Compound	System	Functional	Remark	Transition-state energy relative to the adsorbed state [eV]	ΔE_TS (vs. separated reactants) [eV]
dried amorphous SiO2, with strained, exposed Si and 1.4 free OH per nm²	reaction SiH3Cl → SiH3* + Cl* (opening one of the surface's Si-O bonds), 1.45 nm² cell	optB88-vdW//r²SCAN+rVV10	r2SCAN+rVV10 missed its lab check on barriers; an unconfirmed saddle; one patch of a glass that a learned potential made; the slab has a lower form	0.36	-0.20